{"formula": "gaseous RuOCl4⁻", "case": "doublet, anion of: tetrachlorooxoruthenium", "xc": "ωB97X-D3(BJ)", "∠(Cl–Ru–O)_max [°]": 115}
{"formula": "gaseous RuCl3(OH)⁻", "case": "quartet, anion of: trichloro(hydroxo)ruthenium", "xc": "ωB97X-D3(BJ)", "∠(Cl–Ru–O)_max [°]": 177}